First-principles data

Calculations on V3Se4S2 (space group P-6m2, no. 187) with r2SCAN+rVV10 yield an average Bader volume per V atom of 9.5 Å^3, an average Bader volume per Se atom of 26.4 Å^3 and an average Bader volume per S atom of 23.4 Å^3.
With r²SCAN, we obtain for Mg3PdAg2 (space group P4/mmm, no. 123) a Fermi-level density of states of 0.30 per eV per atom.
Calculations on Na2SnGeBr6 (space group R3, no. 146) with HSE yield a calculated lowest direct bandgap of 3.18 eV, a calculated band-gap energy (incl. SOC) of 3.01 eV and a calculated E_g^dir (with SOC) of 3.01 eV.
Calculations on Ca2PbCuF8 (space group P-1) with r2SCAN+U yield an average Bader charge of Ca of 1.70 e, an average Bader charge of Pb of 1.62 e, an average Bader charge of Cu of 1.42 e and an average Bader charge of F of -0.80 e.
With r²SCAN, we obtain for LaZn2Ga4 (space group Cmmm) an ε″ (interband, 3 eV) of 16 and an ε″ (interband, 5 eV) of 5.6.
Calculations on Hf3Ir2Au3 (space group P-62m) with r²SCAN yield a hyperbolic window width of 0.00 eV and an average interband contribution to Im(ε) in the 800–2500 nm range of 44.
Calculations on Ta3FeB7 (space group Cmcm) with r²SCAN yield an ε″ (interband, 0.5 eV) of 83, an ε″ (interband, 0.75 eV) of 70, an ε″ (interband, 1 eV) of 61, an ε″ (interband, 1.25 eV) of 47, an ε″ (interband, 1.5 eV) of 38 and an ε″ (interband, 2 eV) of 26.
With r2SCAN+rVV10, we obtain for Cs2Cd2Te2S (space group C2/m, no. 12) a dE_g/dP of 29.7 meV/GPa, a calculated slope of E_g versus the natural logarithm of volume of -0.63 eV, a calculated volume deformation potential of the minimum direct band gap of -2.20 eV and a bulk modulus B of 21.1 GPa.
With r2SCAN+U+rVV10, we obtain for cobalt(III) bromide (space group C2/m, no. 12) a formation energy of -0.36 eV atom⁻¹.
Calculations on Ba2InSn2 (space group C2/m) with r²SCAN yield an elastic modulus c44 of 22.9 GPa, an elastic modulus c55 of 19.7 GPa, an elastic modulus c66 of 16.9 GPa, an elastic modulus c15 of -1.4 GPa, an elastic modulus c25 of 2.5 GPa and an elastic modulus c35 of -1.1 GPa.
With r2SCAN+rVV10, we obtain for Y8SiTe3Se3 (space group R-3m, no. 166) an ε″ (interband, 0.5 eV) of 49, an ε″ (interband, 0.75 eV) of 25, an ε″ (interband, 1 eV) of 18, an ε″ (interband, 1.25 eV) of 14, an ε″ (interband, 1.5 eV) of 12 and an ε″ (interband, 2 eV) of 7.5.
Calculations on Zn3Ga3Al (space group P6_3/m, no. 176) with r²SCAN yield a resistivity × MFP, worst axis of 7.40 ×10⁻¹⁶ Ω m².